{"formula": "gas-phase ion-pair formation e⁻ + Mo(EtCp)(CO)2(NO) → Mo(EtCp)(CO)(NO)⁻ + CO⁺ + e⁻", "xc": "ωB97M-V//ωB97X-D3(BJ)", "remark": "not checked against measurements", "Eth (thermochemical, 0 K) [eV]": 14.79}
{"formula": "gas-phase dissociative electron attachment e⁻ + tBuSH → CH3C(CH2)(CH3)SH + H⁻", "case": "parent molecule: tert-butanethiol", "xc": "r²SCAN-D4//ωB97X-D3(BJ)", "remark": "not checked against measurements", "Eth (thermochemical, 0 K) [eV]": 3.35}
{"formula": "the gas-phase dissociative electron attachment e⁻ + [InCl3]2 → InCl3⁻ + InCl3", "xc": "ωB97M-V//ωB97X-D3(BJ)", "remark": "not checked against measurements", "Eth (thermochemical, 0 K) [eV]": -1.12}
{"formula": "the gas-phase dissociative electron attachment e⁻ + ZrF(NH2) → Zr(NH2)⁻ + F", "xc": "PBE0-D3(BJ)//ωB97X-D3(BJ)", "remark": "not checked against measurements; a ground state's spin is unsure", "Eth (thermochemical, 0 K) [eV]": 6.14}